Computed values

NbRuIn2Sn3 (space group R3m) by r2SCAN -> net magnetic moment μ 0.00 μ_B/atom
W4CrFePtCu (space group P-1) by r2SCAN (remark: the magnetic order is undecided) -> net magnetic moment μ 0.00 μ_B/atom
Ga2Sn2O3 (space group P2_1/m) by r2SCAN+rVV10 -> net magnetic moment μ 0.00 μ_B/atom
PrH3 (space group C2/m) by PBEsol (remark: 4f moments left out) -> net magnetic moment μ 0.00 μ_B/atom
Ba2MnSi2O7I (space group P4bm) by HSE06 -> net magnetic moment μ 0.00 μ_B/atom
Ca2PtGeP4 (space group P1) by r2SCAN -> net magnetic moment μ 0.00 μ_B/atom
AgAlO2 (space group P31m) by r2SCAN -> net magnetic moment μ 0.00 μ_B/atom
SrCo2Rh3 (space group P6/mmm) by r2SCAN -> net magnetic moment μ 0.00 μ_B/atom
Ti2Ge (space group P63/mmc) by r2SCAN -> net magnetic moment μ 0.00 μ_B/atom
Rb2CoO3 (space group Cmce) by r2SCAN -> net magnetic moment μ 0.00 μ_B/atom
CsMn2TlSb2 (space group P4mm) by r2SCAN+rVV10 -> net magnetic moment μ 0.00 μ_B/atom
Mg5Rh6Sb (space group Immm) by r2SCAN -> net magnetic moment μ 0.00 μ_B/atom
K2BaGd2O5 (space group R3m) by r2SCAN -> net magnetic moment μ 0.00 μ_B/atom
HfMoO5 (space group P41212) by r2SCAN+rVV10 -> net magnetic moment μ 0.00 μ_B/atom
CoGaAl (space group F-43m) by r2SCAN -> net magnetic moment μ 0.00 μ_B/atom
Cu3NiO6 (space group R3) by HSE06 -> net magnetic moment μ 0.10 μ_B/atom
CaAu3BiF2 (space group P2_1/c) by r2SCAN -> net magnetic moment μ 0.00 μ_B/atom
Mg3SbAs (space group P3m1) by HSE06+D3 -> net magnetic moment μ 0.00 μ_B/atom
VAs (space group P6_3/mmc) by r2SCAN -> net magnetic moment μ 0.00 μ_B/atom
tetragonal Fe2As by OFR2 -> net magnetic moment μ 0.00 μ_B/atom
YCu3ScTc3O12 (space group R-3) by r2SCAN+U+rVV10 -> net magnetic moment μ 0.30 μ_B/atom
Al2B (space group P-3m1) by r2SCAN -> net magnetic moment μ 0.00 μ_B/atom
BaSnMoO6 (space group P21/m) by r2SCAN -> net magnetic moment μ 0.00 μ_B/atom
G-La2Si2O7 (space group P21/c) by HSE06 -> net magnetic moment μ 0.00 μ_B/atom
Ag3RuS8 (space group P1) by optB86b-vdW -> net magnetic moment μ 0.00 μ_B/atom
Ga3P4 (space group Cm) by r2SCAN+rVV10 -> net magnetic moment μ 0.00 μ_B/atom
Zr9C (space group R3m) by r2SCAN -> net magnetic moment μ 0.00 μ_B/atom
AuGaHfS4 (space group Imma) by r2SCAN+rVV10 -> net magnetic moment μ 0.00 μ_B/atom
Li7CdMn6S7Br7 (space group P2/m) by r2SCAN+U+rVV10 -> net magnetic moment μ 0.00 μ_B/atom
Hf6Ti20FeC27 (space group Fm-3m) by r2SCAN -> net magnetic moment μ 0.05 μ_B/atom
zinc-blende SnC by r2SCAN+rVV10 -> net magnetic moment μ 0.00 μ_B/atom
Na2Co(CO3)2 (space group R-3) by r2SCAN+U -> net magnetic moment μ 0.00 μ_B/atom